Computed values

Formula, Space group, Case, Functional, Remark, Result
Ca4MgSi2N6, #70, electron trapped by its own lattice distortion, DFT (r2SCAN), no self-trapped carrier was found, trapping energy 0.00 eV
SrLaAsSe, #160, "antisite As on the Se sublattice (As_Se), at the defect's most favorable μ limit", r2SCAN+rVV10 with HSE06 band edges, -, formation energy with Fermi level in mid gap -0.05 eV